First-principles data

compound, symmetry, system, functional, result
hexagonal La4MnOSe6, "P63mc, hexagonal", -, PBEsol+U, calculated largest Eg near the Fermi energy 1.950 eV; calculated HOMO-LUMO energy gap ΔEHL 1.950 eV
monoclinic Co5Ni2, "C2/m, monoclinic", -, PET-OMat-S (machine-learned potential), lowest ω_opt(Γ) (< 0 if imaginary) 149.0 1/cm
Ti2Sn, I4/mmm, "(001) surface, 9.0 Å film", HSE06, work function 3.70 eV
monoclinic Hf2NiGeSi, "C2/m, monoclinic", -, PBEsol, DOS near EF (about ±0.4 eV) 0.483 states/eV per atom